Computed values

formula	space group	case	theory	remark	result
alpha-tin(II) oxide	P4/nmm	Li_Sn defect, Δμ_i = 0 for all elements, relative to the elemental phases	r2SCAN+rVV10 with HSE06 band edges	an unsure finite-size correction; not checked against measurements	defect formation energy at mid-gap -1.47 eV; stable charge state q at midgap E_F -1 e
sinoite (disilicon dinitride oxide)	-	Al_Si-V_N, charge +1, spin 1/2, about C1 symmetry, nucleus: O with 2 Si at 1.59 to 1.66 Å, 1.59 Å from the atom with the most spin	HSE06	this charge is never the stable one; not fully relaxed	Fermi contact hyperfine coupling a_iso of ¹⁷O -26.7 MHz; anisotropic ¹⁷O hyperfine coupling constant b (A∥ = a + 2b) -7.04 MHz; ¹⁷O quadrupolar coupling constant C_Q -5.64 MHz; η_Q 0.31; Voronoi atomic spin population ρ 0.044 electrons; spin-up minus spin-down s occupation in the atom's PAW sphere 0.003 electrons
cubic zirconium(III) nitride	Fm-3m	freestanding nanowire (growth direction [110], diameter 0.81 nm), 14-atom Zr7N7 repeat unit, axial transport at 300 K	PBEsol on rescaled r2SCAN geometries	not checked against measurements; another spin state competes	ballistic-limit conductance (chemical potential shift Δμ = -0.2 eV) 3.25 G₀; ballistic-limit conductance (chemical potential shift Δμ = -0.1 eV) 3.14 G₀; ballistic-limit conductance (chemical potential shift Δμ = +0.1 eV) 2.70 G₀; ballistic-limit conductance (chemical potential shift Δμ = +0.2 eV) 3.06 G₀
Cl substituting for Al at the metastable form of the coincidence interface of Al3Sc(111) with N-terminated wurtzite AlN(000-1)	-	solute coverage 1 atom per 1.16 nm², 4:13 coincidence cell, 13.9° rotation, AlN strained 3.2% and 3.2%	r²SCAN	this method missed its lab check; an idealized interface, with no sites tried inside the AlN; the clean interface may be only metastable; the fracture surfaces are metastable; the conductor would break within itself first; includes a transfer of charge that parted faces wouldn't have	ΔW_sep per solute atom (Rice-Wang), solute on the AlN fracture surface, negative for embrittlement 0.39 eV; change in interfacial work of separation ΔW_sep per area, solute on the AlN side after fracture 0.05 J/m2
amorphous In-Ga-Zn oxide (In:Ga:Zn = 2:1:1)	-	O atom (bonded to 2 In and 1 Ga at 1.80 to 2.21 Å), defect-free, quenched sample 5	r²SCAN	such values missed their lab check; a learned potential made the glass	¹⁷O QCC (C_Q) 5.09 MHz; asymmetry parameter η of the electric field gradient tensor 0.58
tellurantimony (diantimony tritelluride)	-	Si_Te defect, 3a site, CN = 6 (Sb), d_avg = 3.17 Å	DD-RSH-CAM	-	d_min(Si–Sb), q = -2 2.83 Å; displacement of Si from the lattice site in charge state -2 0.01 Å
Y-doped tetragonal (P42/nmc) HfO2 with Y on 6.25% of cation sites and compensating vacancies on 1.56% of O sites	-	polar-phase (001) in-plane lattice, ε_∥ = 0%, this phase in its lowest-energy epitaxial orientation, single quasirandom Hf30Y2O63 supercell	PBEsol	not checked against measurements; the tetragonal cell is distorted, and is tetragonal only on average	mean electronic dielectric constant 5.05
amorphous In-Ga-Zn oxide (In:Ga:Zn = 1:3:2)	-	Zn atom (bonded to 4 O; 3.99 Å from the defect) at interstitial H (charge -1; as H on metal; nearest metals Zn at 1.6 Å, In at 2.1 Å, Ga at 2.4 Å, Ga at 3.1 Å and Ga at 3.2 Å)	HSE06 on r2SCAN geometries	such values missed their lab check; a learned potential made the glass; usually not the lowest form at this charge; includes a lasting rearrangement of the glass	⁶⁷Zn quadrupole coupling constant (C_Q) -12.3 MHz
single Mo adatom on Ag-substituted Ru(0001) (Ag in 1/4 of the top layer)	-	-	r2SCAN+rVV10	not checked against measurements; the program warned about an electronic state; the slab's magnetism may be an artefact; the added element's arrangement is assumed	lowest-barrier direction's hop activation energy 2.128 eV
amorphous oxide of In and Ga in the atomic ratio 1:2	-	O atom (bonded to 2 In and 1 Ga; to 2 In and 2 Ga without the defect; 2.25 Å from the defect) at an O vacancy (charge 0; the missing O was bonded to 1 In and 2 Ga; nearest metals Ga at 1.6 Å, Ga at 1.8 Å, In at 2.2 Å, Ga at 3.2 Å and Ga at 3.5 Å)	HSE06 on r2SCAN geometries	such values missed their lab check; a learned potential made the glass	¹⁷O QCC (C_Q) -5.10 MHz
amorphous InGaZnO4 cooled from the melt at 3 K/ps	-	Zn atom (bonded to 4 O at 1.89 to 2.09 Å), defect-free quenched configuration #2	r²SCAN	such values missed their lab check; a learned potential made the glass	⁶⁷Zn quadrupole coupling constant (C_Q) 21.4 MHz; asymmetry parameter η of the electric field gradient tensor 0.73
BI2* → BI* + I* on Cu(111)	-	-	RPBE//rev-vdW-DF2	no saddle, as the path falls straight to the products	barrier along the proposed path, relative to the adsorbed reactant 0.01 eV
the gas-phase ligand exchange Ir(CH2CHCHCH2)Cp + AlH3 → IrH(CH2CHCHCH2) + AlH2Cp	-	-	r2SCAN-D4//ωB97X-D3(BJ)	not checked against measurements; one step's saddle wasn't found in DFT	TS enthalpy at 298 K relative to separated reactants (singlet pathway, step 1 of 2) 17.3 kJ/mol
the gas-phase dissociative electron attachment e⁻ + BCl(NH2) → BCl + NH2⁻	-	-	B2GP-PLYP-D3(BJ)//ωB97X-D3(BJ)	not checked against measurements	thermodynamic threshold energy at 0 K 3.50 eV
calcium- and silicon-codoped wurtzite AlN, with 16.7% and 16.7% of cation sites occupied, respectively	-	(0001) layer biaxially strained by -1%, one Al32Ca8Si8N48 quasirandom cell, no configurational averaging	r2SCAN+rVV10	not checked against measurements	longitudinal sound velocity v_33^D 9.86 km/s
4H-carborundum	P63mc	Li_Si defect, Wyckoff 2a site with 4 C neighbours, mean distance 1.88 Å, chemical potentials set to the elemental phases	r2SCAN with HSE06 band edges	not checked against measurements	defect formation energy at mid-gap 5.20 eV; stable charge state q at midgap E_F -1 e
cyclo[C(CH2CH3)(SiH3)CHCHCHCH]* → cyclo[C(CH2CH3)(SiH2)CHCHCHCH]* + H* on CsCl-type RuSi(110) with mixed Ru/Si termination	-	-	RPBE//rev-vdW-DF2	it probably has a faster way to split	forward activation barrier from the adsorbed reactant 0.30 eV; transition-state energy referenced to the vapour-phase reactant -0.30 eV
HfS2 monolayer on a polar CuInP2S6 monolayer	-	√3×√3 on 1×1 cells, rotated by 30°, the polar layer strained to fit, as the polar layer's dipole switches from away from HfS2 to toward it	r2SCAN+rVV10	not checked against measurements	ΔE/A -2.12 meV Å⁻²; electrostatic potential step change, top minus bottom vacuum 1.085 V; variation of the conduction band offset (CBO), taken as HfS2 minus the polar layer -0.603 eV; mean electrostatic potential shift Δφ at the atoms of HfS2 minus that at the atoms of the polar layer 0.593 V
amorphous In-Ga-Zn-O (In:Ga:Zn = 1:3:6)	-	O atom (bonded to 2 Ga and 2 Zn; 2.66 Å from the defect) at an O vacancy (charge 0; the missing O was bonded to 2 Ga and 1 Zn; nearest metals Ga at 1.3 Å, Ga at 1.7 Å, Zn at 2.3 Å, Ga at 3.1 Å and Zn at 3.1 Å)	r²SCAN	not checked against measurements; a learned potential made the glass; with the core hole its sign may differ	initial-state O 1s binding energy relative to the average for oxygen in the defect-free film 0.43 eV; O 1s binding energy shift in the initial-state approximation, relative to the same atom without the defect -0.07 eV
two-atom system of uncharged O and Cd in free space	-	lowest state found, E(AB) − E(A) − E(B)	scalar-relativistic ωB97M-V	not checked against measurements	E_int at R = 0.5 Å 779.7 eV; E_int at R = 0.6 Å 427.9 eV; E_int at R = 0.7 Å 245.1 eV; E_int at R = 0.8 Å 146.2 eV; E_int at R = 0.9 Å 89.38 eV; E_int at R = 1 Å 55.00 eV
an isolated pair of neutral Fe and Re atoms	-	lowest electronic state found, classical scattering by the repulsive part of the potential, by centre-of-mass energy	scalar-relativistic CCSD(T)	not checked against measurements; less sure, as one determinant describes the pair poorly	diffusion cross section at 100 eV 3.91 Å²
clean TiN(100)	-	reaction [CH3S]* + MoCl5 → Cl* + [CH3S]MoCl4* at a full inhibitor layer of methanethiol (bound by MeSH → CH3S* + ½ H2; 6.2 per nm²), less one molecule per cell,, 1.78 nm² supercell, gas pressure 10 Pa	transition-state theory on rev-vdW-DF2//r2SCAN+rVV10	not checked against measurements; from a constrained structure, not a true saddle; its electronic state is in doubt; the adsorbed precursor is ionized, so this holds only at about one per cell; the top may be a constrained point on the way into the layer; with estimated vibrations	decadic logarithm of the rate coefficient in s⁻¹ for reaction out of the adsorbed state at 400 °C 10.1
amorphous In-Ga-Zn-O (In:Ga:Zn = 2:1:2)	-	O atom (bonded to 4 In at 2.15 to 2.24 Å), defect-free quenched configuration #3	LAK on r2SCAN geometries	such values missed their lab check; a learned potential made the glass	¹⁷O QCC (C_Q) 2.24 MHz
AlMe3 adsorbed on a free monolayer of h-BN	-	coverage 0.74 × 10¹⁴ cm⁻², molecular state	RPA+rSE@PBEsol//r2SCAN+rVV10	not checked against measurements; counts from the monomer, though the vapour can be largely dimers	ΔE_ads (negative means binding) -0.56 eV